Simulation summary

| Formula | System | Functional | Distance from the Br atom to its nearest neighbour, Sn (charge +1) [Å] | Displacement of the Br atom from the lattice site (charge +1) [Å] |
|---|---|---|---|---|
| rutile SnO₂ | Br-on-O substitution (BrO) | r2SCAN | 2.42 | 0.48 |